{"compound": "methylated amorphous SiO2 (a model of SiOCH), with 2.8 Si-CH3 and 1.4 OH per nm²", "system": "dicarbonyl(methylcyclopentadienyl)(nitrosyl)molybdenum adsorbed, 1.45 nm² cell", "method": "r²SCAN+rVV10", "remark": "one patch of a glass that a learned potential made; the slab may have a lower form", "closest approach of the molecule's O to any surface H atom [angstrom]": 1.95, "closest approach of the molecule's N to any surface H atom [angstrom]": 2.36, "net Bader charge on the adsorbed molecule [e]": 0.01}
{"compound": "amorphous Si3N4 with surface densities of 4.3 NH2 and 4.3 NH per nm²", "system": "trimethoxy(phenyl)silane adsorbed, 1.16 nm² periodic slab model", "method": "r²SCAN+rVV10", "remark": "one patch of a glass that a learned potential made; the reference surface relaxed to a lower form; the slab has a lower form", "closest approach of the molecule's O to any surface H atom [angstrom]": 2.16, "net Bader charge on the adsorbed molecule [e]": -0.01}
{"compound": "amorphous Al2O3 with 7.2 OH per nm²", "system": "Mo(CO)6 adsorbed on a full inhibitor layer of iodoethane (bound by EtI + H* → C2H5* + HI; 4.5 per nm²), less one molecule per cell,, 1.11 nm² cell", "method": "r²SCAN+rVV10", "remark": "one patch of a glass that a learned potential made; the slab has a lower form", "closest approach of the molecule's O to any surface H atom [angstrom]": 2.11, "height of the precursor Mo atom above the topmost heavy atom of the undisturbed layer [angstrom]": 2.1, "net Bader charge on the adsorbed molecule [e]": -0.04}